First-principles data

At the r²SCAN level, monoclinic CoTiVS4 (Cm, #8) shows an E_f of -1.2 eV per atom. According to r2SCAN+rVV10, orthorhombic PaOClF2 (Pnma, #62) has an E_f of -3.6 eV per atom. At the r²SCAN level, NbWReC (P4/nmm) shows an E_f of -0.4 eV per atom. At the GGA-PBE level, trigonal Y5Cu4Si4Br2 (P-3m1, #164) shows an E_f of -0.9 eV per atom. At the r²SCAN level, LaIr2SnGe (P4/nmm) shows an E_f of -0.8 eV per atom. According to r²SCAN, tetragonal TaCoGe (P4/nmm, #129) has an E_f of -0.3 eV per atom. According to r2SCAN+rVV10, tetragonal CsAgC2 (P42/mmc, #131) has an E_f of 0.4 eV per atom. At the r2SCAN+U level, CsCoO(BO3) (P1) shows an E_f of -1.7 eV per atom. At the r2SCAN+U level, CaMoF6 (R-3) shows an E_f of -3.3 eV per atom. At the r²SCAN level, orthorhombic Rb2AgSb (Cmcm, #63) shows an E_f of -0.5 eV per atom. At the r²SCAN level, Gd5Ru2O12 (C2/m) shows an E_f of -2.9 eV per atom. At the r2SCAN+U level, cubic BaFe3Hf4O12 (Im-3, #204) shows an E_f of -3.1 eV per atom.